Simulation summary

With OFR2, we obtain for the neutral aluminum self-interstitial (Al_i) in AlInLa (space group P31m, No. 157) (cell size N_atoms = 27) (remark: doubtful: the cells may differ in a second way, such as a distortion that only some of them made, so their differences needn't come from the stated change) a D(E) averaged from about 0.4 eV below to about 0.4 eV above EF of 0.454 states/eV per atom.
With rVV10, we obtain for As substituting for S (next to 2 Ag and 2 Pt) in Pt2AgS4 (space group P2/m) (1 in 16) (remark: doubtful: the moment doesn't fit the electron count, so bands are partly filled on this k-mesh) a theoretical HOMO-LUMO gap of 0.000 eV.
With HSE06 hybrid DFT, we obtain for gold at the palladium position (AuPd) (next to 8 Pd and 4 Pt) in Pd3Pt2 (space group I4/mmm, No. 139) (substitution level 1/15) a D(E) averaged from about 0.4 eV below to about 0.4 eV above EF of 1.149 states/eV per atom.
Calculations on Al5PtIr4 (space group P4/mmm, No. 123) with r2SCAN meta-GGA yield a D(E) averaged from about 0.2 eV below to about 0.2 eV above EF of 0.172 states/eV per atom.
Calculations on PdCr3 (space group Pm-3n, No. 223) with MS1 yield a mean atomic volume of 12.1 Å^3/atom.
Calculations on the Li3SbNi2O6 (0 1 0) surface (space group C2/m, No. 12) (slab thickness = 8.9 Å) with r2SCAN+rVV10 yield a theoretical bandgap energy of 1.73 eV.
Calculations on tungsten at the tin position (WSn) in SnCu3 (space group P6_3/mmc, No. 194) (25% W-doped) with GGA-PBEsol yield a D(E) averaged from about 0.4 eV below to about 0.4 eV above EF of 0.446 states/eV per atom.
Calculations on the SnCuCa (1 0 0) surface (space group P4/nmm, No. 129) (slab thickness = 8.9 Å) with SOGGA (remark: doubtful: it includes the strain energy of another functional's geometry) yield a surface energy of 0.97 J m-2.